First-principles data

At the r2SCAN+rVV10 level, CHF₃ adsorbed on the clean In₀.₅Ga₀.₅As(110) surface (non-dissociative adsorption, θ = 0.69 nm⁻²) (remark: the alloy is an ordered stand-in) shows a shortest F-In bond length between adsorbate and surface of 2.69 Å, a largest change in C–F bond distance upon adsorption of 0.032 Å and a largest change in C–H bond distance upon adsorption of 0.000 Å.